Within PBEsol + non-self-consistent spin-orbit coupling on rescaled r2SCAN geometries, a free-standing (101) slab, 1.32 nm thick, of Pt₂Si (No. 139) (12 atomic layers, both faces Pt-terminated and cut 0.82 Å above the next Si layer, 300 K, current along [1-1-1]) (remark: not checked against measurements) is found to have a ballistic conductance per unit width for a Fermi level shift of -0.2 eV of 6.11 G₀/nm, a ballistic conductance per unit width for a Fermi level shift of -0.1 eV of 5.94 G₀/nm, a ballistic conductance per unit width for a Fermi level shift of +0.1 eV of 8.83 G₀/nm and a ballistic conductance per unit width for a Fermi level shift of +0.2 eV of 8.69 G₀/nm.

Within a mean-field microkinetic model on RPBE//rev-vdW-DF2 (worse than guessing on published processes), thermal-mode ALD Ni on Ni(111) (precursor: Ni(CH₂CHCH₂)₂, co-reactant: O₂) (doses: 10 Pa for 2 s then 100 Pa for 10 s, with 5 s purges) (remark: this model missed its lab check; the growth of metal is probably false, as such processes give oxides; the model has no sink for the precursor's carbon, so any that stays limits growth; saturation is unsure, as dense layers rebuild the surface; no growth of Ni; that may be false, as this functional puts deposition too far uphill) is found to have a net growth per cycle (GPC) of Ni at 200 °C of 0.00 atoms/nm², a net growth per cycle (GPC) of Ni at 300 °C of 0.019 atoms/nm² and a net growth per cycle (GPC) of Ni at 400 °C of 0.047 atoms/nm².

Within r2SCAN, Ag interstitial at the interstitial-type Frank partial dislocation in Si (No. 227) (Burgers vector 1/3⟨111⟩, line along ⟨110⟩, fault plane (111), core structure: 5/7 ring, with every atom fourfold, one defect per 15.4 Å of line) (remark: this method missed its lab check) is found to have a defect–dislocation binding energy at E_F = E_V + 0.16 eV, positive for attraction of 1.05 eV and a defect–dislocation binding energy at E_F = E_V + 0.42 eV, positive for attraction of 1.12 eV.

Within rev-vdW-DF2, 1,3-CHD* on Mo(110) precovered with 1.7 C₆H₆ nm⁻² (1.75 nm² cell, chd: 1,3-cyclohexadiene) (remark: this method missed its lab check on clean surfaces) is found to have a binding energy to the surface (negative if bound) of -2.49 eV.

Within r2SCAN+rVV10, an F atom (bonded to W, and to Zr of the surface; one of 3 alike) of intact adsorbed WF6 on hydroxylated m-ZrO₂(1̄11) slab with 4.5 bridge-bonded OH per nm² of surface (coverage 0.75 per nm²) (remark: a bond of the surface opens) is found to have a F-W bond distance of 2.13 angstrom, a distance from adsorbate F to the bonded surface Zr atom of 2.11 angstrom and a vertical position with respect to the top non-H surface atom prior to adsorption of 0.7 angstrom.

the reaction SiBr2I2* → SiBr2I* + I* on Mo/Si-terminated tetragonal MoSi2(110) was studied in rev-vdW-DF2 (remark: this method missed its lab check; the barrier may be too low, as DFT didn't follow the whole path), where its activation energy from the adsorbed reactant equals 0.29 eV and its TS energy vs. gas-phase reactant equals -2.69 eV.

N₂ as a molecular interstitial in an amorphous oxide with cation composition In:Ga = 1:1 (at a site beside a void where it rests at charge 0 as an N2 molecule, with N bonded to no metal, and N bonded to no metal, Fermi level at the conduction band minimum, against N2 gas) was studied in r2SCAN (remark: a learned potential made the glass; not checked against measurements; without dispersion; one site in one model; includes a lasting rearrangement of the glass), where its E^f (q = 0) equals 1.00 eV.

Within HSE06-D3(BJ)//r2SCAN+rVV10, the etch step (*O)3SiF + Cl2(g) → (*O)2SiClF + *OCl (Cl2 breaking the Si-O back bond) on α-cristobalite SiO2(101) with 4.9 single silanols per nm² (1.63 nm² cell) (remark: r2SCAN+rVV10 missed its lab check on barriers; a lower path may exist) is found to have a barrier height ΔE‡ above the adsorbed pre-reaction complex of 3.76 eV, an E_TS (relative to separated reactants) of 3.41 eV, a reverse activation barrier of 1.48 eV and an overall activation barrier ΔE‡ (largest uphill difference between any state and a subsequent one) of 3.76 eV.

Within HSE06, polar orthorhombic (Pca21) Hf0.5Zr0.5O2 with Tb on 6.25% of the cation sites and compensating vacancies on 1.56% of the O sites (stress-free, one quasi-random Hf15Zr15Tb2O63 cell) (remark: not checked against measurements) is found to have a unit-cell edge length a of 5.273 angstrom, a cell length b of 5.064 angstrom and a c-axis lattice parameter of 5.103 angstrom.

BAs (F-43m) with Si on 6.25% of the As sites (2.3×10²¹ cm⁻³) (periodic array of neutral dopants, at the undoped r2SCAN lattice, no spin-orbit coupling) was studied in r2SCAN (remark: not checked against measurements), where its band velocity renormalization v/v_undoped at the Fermi surface (corrected for Brillouin-zone folding) equals 0.97, its spectral weight of the unfolded band at the Fermi surface equals 90 %, its Si character of the band at the Fermi surface equals 5.9 % and its projection of the pristine host band onto the atom the dopant replaces, at the Fermi surface equals 3.5 %.

Within r2SCAN+rVV10, the etch step (*Ge)2GeH2 → the surface without it + GeH2(g) (GeH2 leaving; once the site has reacted with 1 H2) on Ge(100)-(2×1):H with one H per dimer atom (1.28 nm² cell) is found to have a change in perpendicular dipole moment per cell from the starting surface to the end of the step (positive towards the vacuum, any evolved gas removed) of -0.06 e Å.

ruthenium at the coincidence-lattice interface between the (001) faces of W and TiN (one solute atom per 0.80 nm², matched at 8:9 surface cells, rotated by 45°, TiN strained by -0.2% and -0.2%) was studied in RPBE (remark: the same calculation in r2SCAN missed its lab check; an idealized interface, with no sites tried inside the TiN), where its Rice-Wang strengthening energy per solute atom (positive = strengthening, negative = embrittling), solute remaining on the W surface equals -0.15 eV.